Computed values

Crystal & Symmetry & System & Functional & Remark & Result \\
\hline
Na2BeSiO4 & No. 14 & - & DFT (r2SCAN) & - & magnetic moment 0.00 μB per atom \\
In5Se8(100) & No. 216 & - & r2SCAN+rVV10 & - & surface energy σ 0.21 J/m² \\
Ga2SiS & No. 122 & Sn substituting for S & the study of a defect (r2SCAN, against HSE06's band edges) & - & defect formation energy (DFE) with EF at the center of the band gap, under defect-favoring growth conditions 1.50 eV \\
BaCu10P4 & No. 12 & Zn interstitial & DFT (r2SCAN) & with one Cu atom pushed out of its site, with the framework broken & Zn binding energy (one added atom) -0.35 eV \\
KAs4O6(N3) & No. 191 & - & r2SCAN+rVV10 & - & ρ_calc 3.62 g/cm^3; decomposition energy (negative if stable) 93 meV per atom; atomization energy per atom 4.21 eV/atom \\
Fe7Co4Ga(20-1) & No. 2 & - & DFT (r2SCAN) & - & surface energy σ 2.42 J/m² \\
SrGa2Te4 & I422 & - & DFT (r2SCAN) & - & formation energy from the elements -0.88 eV/atom \\
Zr7Pt10(001) & No. 64 & - & DFT (r2SCAN) & - & surface energy σ 1.86 J/m² \\
Ce2Si2O7 & P21/c & - & DFT (r2SCAN) & - & bulk modulus B0 86 GPa \\
Tb2Sc3Si4 & P21/c & - & DFT (r2SCAN) & - & average energy of a set of vacancies 1.81 eV \\
Mn5Ga3 & Cmmm & - & DFT (r2SCAN) & - & ρ_calc 7.07 g/cm^3; decomposition energy (negative if stable) 20 meV per atom; atomization energy per atom 3.26 eV/atom; D(EF) 0.59 per eV per atom \\
TiGeTe6 & C2/m & interstitial Al & the study of a defect (r2SCAN+rVV10, against HSE06's band edges) & - & defect formation energy (DFE) with EF at the center of the band gap, under defect-favoring growth conditions 1.53 eV; energy to form the interstitial from its elemental reservoir at a mid-gap Fermi level 0.26 eV \\
Ni5SbSe2 & No. 139 & NM calculation & r2SCAN+rVV10 & - & ρ_calc 7.81 g/cm^3; atomization energy per atom 4.35 eV/atom; D(EF) 0.661 per eV per atom \\
CuGe64 & R-3m & interstitial Cl & DFT (r2SCAN) & with the framework broken & Cl binding energy (one added atom) -1.45 eV \\
irarsite (IrAsS) & P213 & - & hybrid DFT (HSE06) & - & theoretical bandgap 2.46 eV \\
AgMgGaSe3 & Cm & - & derived from a search for surface states (r2SCAN) & - & surface-to-bulk band gap ratio (semilocal DFT) 100 % \\
KMgAsO4 & No. 33 & - & DFT (r2SCAN) & - & ρ_calc 3.03 g/cm^3; decomposition energy (negative if stable) 38 meV per atom; atomization energy per atom 4.52 eV/atom \\
SrRu4Sb12 & No. 204 & - & DFT (r2SCAN) & - & bulk modulus B0 101 GPa \\
BaMg2O3 & No. 71 & Li interstitial & the study of a defect (r2SCAN, against HSE06's band edges) & - & defect formation energy (DFE) with EF at the center of the band gap, under defect-favoring growth conditions 0.63 eV; energy to form the interstitial from its elemental reservoir at a mid-gap Fermi level 0.39 eV \\
Ca5CdO6 & No. 12 & - & hybrid DFT (HSE06) & - & theoretical bandgap 4.75 eV \\
SrGd2O4 & No. 62 & - & hybrid DFT (HSE06) & - & theoretical smallest direct gap 5.07 eV; theoretical fundamental gap including spin–orbit effects 5.04 eV \\
La3SnO6 & R-3 & (0001) surface & r2SCAN+rVV10 & - & EA (semi-local DFT) 1.47 eV; ionisation energy I at the semilocal level 3.93 eV \\
CuAu-I-type platinum manganese(102) & - & - & DFT (r2SCAN) & - & surface energy σ 2.07 J/m² \\
MgZnSi2As4 & No. 82 & - & DFT (r2SCAN) & - & V/N 22.4 Å^3/atom \\
olivine-type calcium thiosilicate(210) & - & - & r2SCAN+rVV10 & - & surface energy σ 0.76 J/m² \\
Be16Si16As31P & No. 5 & - & r2SCANh & - & theoretical bandgap 1.77 eV \\
Ni6ZnGa8 & No. 221 & - & DFT (r2SCAN) & - & V/N 12.8 Å^3/atom \\
LiNbO3-type magnesium metastannate(11-20) & - & against: GaN & r2SCAN+rVV10 & - & ionisation energy I at the semilocal level 8.32 eV; EA (semi-local DFT) 5.11 eV \\
La5Sn2Te2 & Cmce & (100) surface & DFT (r2SCAN) & - & ΔE_ads of undissociated H2O at the r²SCAN level -0.77 eV \\
Pb15Zr16MoO48 & P1 & - & DFT (r2SCAN) & - & G 53 GPa; E 137 GPa \\
HgCd3Se4(110) & No. 31 & - & r2SCAN+rVV10 & - & surface energy σ 0.38 J/m² \\
Au3TaTe4 & No. 215 & - & hybrid DFT (HSE06) & - & theoretical bandgap 1.76 eV \\